DFT results

transition-state theory on r2SCAN+rVV10 with PBEsol's prefactor run on single Zn adatom at a close-packed step of Nb(110) (remark: this method missed its lab check on barriers; the program warned about an electronic state; the slab's magnetism may be an artefact) finished: hopping rate per path along the step edge, at its foot, at 25 °C = 6.2e+07 s⁻¹, hopping rate per path along the step edge, at its foot, at 100 °C = 5.1e+08 s⁻¹, hopping rate per path along the step edge, at its foot, at 250 °C = 5.7e+09 s⁻¹, hopping rate per path along the step edge, at its foot, at 400 °C = 2.2e+10 s⁻¹
transition-state theory on PBEsol run on a single Mg adatom at a close-packed step of V(110) (remark: the same calculation in r2SCAN+rVV10 missed its lab check on barriers; the search for paths was incomplete; a saddle lies slightly off the traced path; only a scale, as the barrier is under 3 kT) finished: hopping rate per path along the step edge, at its foot, at 100 °C = 1.7e+11 s⁻¹, hopping rate per path along the step edge, at its foot, at 250 °C = 3.6e+11 s⁻¹, hopping rate per path along the step edge, at its foot, at 400 °C = 5.6e+11 s⁻¹
transition-state theory on PBEsol run on single Ti atom adsorbed at the B step edge (triangular microfacet) of Rh(111) (remark: the same calculation in r2SCAN+rVV10 missed its lab check on barriers) finished: hopping rate per path along the step edge, at its foot, at 25 °C = 3.2e+09 s⁻¹, hopping rate per path along the step edge, at its foot, at 100 °C = 1.1e+10 s⁻¹, hopping rate per path along the step edge, at its foot, at 250 °C = 4.3e+10 s⁻¹
transition-state theory on RPBE with r2SCAN+rVV10's prefactor run on single Zr atom adsorbed at the B step edge (triangular microfacet) of Al(111) (remark: the same calculation in r2SCAN+rVV10 missed its lab check on barriers; the adatom is metastable, as it's lower once it enters or rearranges the surface; the prefactor is assumed, and may be tenfold off) finished: hopping rate per path along the step edge, at its foot, at 25 °C = 3.4e+09 s⁻¹, hopping rate per path along the step edge, at its foot, at 100 °C = 1.2e+10 s⁻¹, hopping rate per path along the step edge, at its foot, at 250 °C = 5.3e+10 s⁻¹
transition-state theory on RPBE run on single Pd adatom at a square-microfacet (A-type) step on the Ni(111) surface (remark: the same calculation in r2SCAN+rVV10 missed its lab check on barriers) finished: hopping rate per path along the step edge, at its foot, at 25 °C = 6.1e+06 s⁻¹, hopping rate per path along the step edge, at its foot, at 100 °C = 8.5e+07 s⁻¹, hopping rate per path along the step edge, at its foot, at 250 °C = 1.7e+09 s⁻¹, hopping rate per path along the step edge, at its foot, at 400 °C = 8.9e+09 s⁻¹
transition-state theory on r2SCAN+rVV10 run on Mg monomer at a B step, the kind with triangular microfacets, on Mg(0001) (remark: this method missed its lab check on barriers; only a scale, as the barrier is under 3 kT) finished: hopping rate per path along the step edge, at its foot, at 400 °C = 2e+11 s⁻¹
transition-state theory on RPBE with PBEsol's prefactor run on single Au adatom at a square-microfacet (A-type) step on the Hf(0001) surface (remark: the same calculation in r2SCAN+rVV10 missed its lab check on barriers; the slab's magnetism may be an artefact) finished: hopping rate per path along the step edge, at its foot, at 25 °C = 560000 s⁻¹, hopping rate per path along the step edge, at its foot, at 100 °C = 1.1e+07 s⁻¹, hopping rate per path along the step edge, at its foot, at 250 °C = 3.5e+08 s⁻¹, hopping rate per path along the step edge, at its foot, at 400 °C = 2.4e+09 s⁻¹
transition-state theory on r2SCAN+rVV10 with RPBE's prefactor run on single Ti adatom at a square-microfacet (A-type) step on the Co(0001) surface (remark: this method missed its lab check on barriers) finished: hopping rate per path along the step edge, at its foot, at 25 °C = 3e+10 s⁻¹, hopping rate per path along the step edge, at its foot, at 100 °C = 7.1e+10 s⁻¹
transition-state theory on RPBE with r2SCAN+rVV10's prefactor run on single Sb adatom at a square-microfacet (A-type) step on the Cu(111) surface (remark: the same calculation in r2SCAN+rVV10 missed its lab check on barriers) finished: hopping rate per path along the step edge, at its foot, at 25 °C = 8.8e+06 s⁻¹, hopping rate per path along the step edge, at its foot, at 100 °C = 1.1e+08 s⁻¹, hopping rate per path along the step edge, at its foot, at 250 °C = 1.9e+09 s⁻¹, hopping rate per path along the step edge, at its foot, at 400 °C = 9.5e+09 s⁻¹
transition-state theory on PBEsol with r2SCAN+rVV10's prefactor run on a single Sn adatom at a close-packed step of W(110) (remark: the same calculation in r2SCAN+rVV10 missed its lab check on barriers) finished: hopping rate per path along the step edge, at its foot, at 25 °C = 520000 s⁻¹, hopping rate per path along the step edge, at its foot, at 100 °C = 1.1e+07 s⁻¹, hopping rate per path along the step edge, at its foot, at 250 °C = 3.5e+08 s⁻¹, hopping rate per path along the step edge, at its foot, at 400 °C = 2.4e+09 s⁻¹
transition-state theory on r2SCAN+rVV10 run on single Sb adatom at a close-packed step of Pt(100) (remark: this method missed its lab check on barriers; the program warned about an electronic state) finished: hopping rate per path along the step edge, at its foot, at 25 °C = 22 s⁻¹, hopping rate per path along the step edge, at its foot, at 100 °C = 3800 s⁻¹, hopping rate per path along the step edge, at its foot, at 250 °C = 1.4e+06 s⁻¹, hopping rate per path along the step edge, at its foot, at 400 °C = 3.5e+07 s⁻¹
transition-state theory on PBEsol with r2SCAN+rVV10's prefactor run on single Zr adatom at a square-microfacet (A-type) step on the Re(0001) surface (remark: the same calculation in r2SCAN+rVV10 missed its lab check on barriers) finished: hopping rate per path along the step edge, at its foot, at 25 °C = 2.5e+09 s⁻¹, hopping rate per path along the step edge, at its foot, at 100 °C = 1e+10 s⁻¹, hopping rate per path along the step edge, at its foot, at 250 °C = 4.7e+10 s⁻¹, hopping rate per path along the step edge, at its foot, at 400 °C = 1.1e+11 s⁻¹
transition-state theory on RPBE with PBEsol's prefactor run on single Zn atom adsorbed at the B step edge (triangular microfacet) of Pd(111) (remark: the same calculation in r2SCAN+rVV10 missed its lab check on barriers; the slab's magnetism may be an artefact) finished: hopping rate per path along the step edge, at its foot, at 25 °C = 1.5e+08 s⁻¹, hopping rate per path along the step edge, at its foot, at 100 °C = 9.9e+08 s⁻¹, hopping rate per path along the step edge, at its foot, at 250 °C = 8.8e+09 s⁻¹, hopping rate per path along the step edge, at its foot, at 400 °C = 3e+10 s⁻¹
transition-state theory on r2SCAN+rVV10 run on single Mo atom adsorbed at the B step edge (triangular microfacet) of Os(0001) (remark: this method missed its lab check on barriers) finished: hopping rate per path along the step edge, at its foot, at 25 °C = 0.10 s⁻¹, hopping rate per path along the step edge, at its foot, at 100 °C = 48 s⁻¹, hopping rate per path along the step edge, at its foot, at 250 °C = 55000 s⁻¹, hopping rate per path along the step edge, at its foot, at 400 °C = 2.7e+06 s⁻¹
transition-state theory on r2SCAN+rVV10 run on single Co adatom at a close-packed step of Au(100) (remark: this method missed its lab check on barriers) finished: hopping rate per path along the step edge, at its foot, at 25 °C = 780 s⁻¹, hopping rate per path along the step edge, at its foot, at 100 °C = 72000 s⁻¹, hopping rate per path along the step edge, at its foot, at 250 °C = 1.2e+07 s⁻¹, hopping rate per path along the step edge, at its foot, at 400 °C = 2.2e+08 s⁻¹
transition-state theory on r2SCAN+rVV10 run on single Mo adatom at a square-microfacet (A-type) step on the Ag(111) surface (remark: this method missed its lab check on barriers; the adatom is metastable, as it's lower once it enters or rearranges the surface) finished: hopping rate per path along the step edge, at its foot, at 25 °C = 9.3e+07 s⁻¹, hopping rate per path along the step edge, at its foot, at 100 °C = 7.2e+08 s⁻¹, hopping rate per path along the step edge, at its foot, at 250 °C = 7.5e+09 s⁻¹, hopping rate per path along the step edge, at its foot, at 400 °C = 2.7e+10 s⁻¹